Calculated properties

Formula, Space group, Case, Functional, Remark, Result
Sr₂CaSn₃O₉, "Pm, #6", -, r²SCAN, -, electron effective mass 0.38 m₀
Ca₄Zn₂N₂AsP, "Pm, #6", -, MACE-MPA-0+D3(BJ) (machine-learned potential), -, volume per atom 18 A^3/atom
Ir₂NiSn, "P4/mmm, #123", -, LDA, without LO-TO splitting, top zone-centre optical mode 228 cm-1
Ti₂Re₂S₇Te, "Pm, #6", -, HSE06+D3(BJ), -, volume per atom 18 A^3/atom
strontium hafnate (SrHfO₃), "Cmcm, #63", -, HSE06+BSE, -, refractive index at λ = 589 nm from the Bethe–Salpeter equation 1.804
InGaAs₂, "Fd3̄m, #227", -, GGA-PBEsol, -, volume per atom 21 A^3/atom
CsIrS₂, "P6₃/mmc, #194", -, r²SCAN, -, elastic stiffness c13 40.74 GPa; elastic stiffness c33 101.8 GPa; elastic stiffness c44 35.15 GPa; νH 0.261; longitudinal acoustic velocity (polycrystalline average) 4.302 km/s; transverse sound velocity vt of the polycrystalline aggregate 2.445 km/s
Cu3VSSe3, R3m, -, GGA-PBEsol, -, lowest zone-centre optic mode frequency (negative when imaginary) 76.30 cm-1; average high-frequency dielectric constant 8.562; orientationally averaged refractive index in the long-wavelength limit 2.926
MnFe2Si3, Cmmm, on the lattice of MnFe2Ge3, r2SCAN+rVV10, -, average DOS within approximately ±0.2 eV of the Fermi level 0.484 states/eV per atom; DOS spin polarization near EF 18.24 %; largest on-site spin moment 2.665 μB
Ti₂TaMo, "P4/mmm, #123", on the lattice of Ti2TaFe, r²SCAN, -, average DOS within approximately ±0.2 eV of the Fermi level 1.271 states/eV per atom; avg. Fermi velocity vF 3.964 10⁵ m/s
Mo3Mn5, P4/mmm, -, GGA-PBEsol, -, density ρ 9.306 g/cc; average nearest-neighbor distance 2.519 Å; unit-cell parameter a 2.963 Å; c-axis length 11.43 Å; average Mn-site bond length (first coordination sphere) 2.681 Å
CdTa₂Mo, "P4/mmm, #123", -, GGA-PBEsol, doubtful, average DOS within approximately ±0.2 eV of the Fermi level 0.366 states/eV per atom; avg. Fermi velocity vF 3.253 10⁵ m/s